DFT results

According to r2SCAN+SOC, CuRu2W [Ama2, no. 40] has a volume of 13.6 Å³/atom.